Task: estimate the SevenNet-l3i5 (machine-learned potential) result for the (0001) rhombohedral In$_{2}$Te$_{3}$ surface in No. 167 (slab thickness = 10.0 Å) (remark: doubtful: the cells may differ in a second way, such as a distortion that only some of them made, so their differences needn't come from the stated change).
Answer: surface energy per unit area -0.09 J/m^2

Q: What does vdW-DF give for tetragonal LaYAu$_{8}$Ag$_{4}$ in No. 123?
A: The density of electronic states g(E) within roughly 0.4 eV on either side of the Fermi level is 0.459 states/eV per atom.

Task: estimate the r²SCAN result for Y at the Ca position in monoclinic Sr$_{2}$CaTaO$_{6}$ in No. 14 (substitution level 1/4).
Answer: a 5.806 Å, b 5.940 Å, unit-cell parameter c 10.11 Å, average distance from the dopant site to its 6 nearest neighbors 2.249 Å and per-atom volume change ΔV/V$_{0}$ -0.470 %

Q: What does optB88-vdW give for rock-salt YN?
A: The theoretical largest gap near E$_{F}$ is 0.231 eV and the theoretical occupied-unoccupied gap is 0.231 eV.
Experimentally, YN (Fm-3m) has a band gap of 1.5 eV.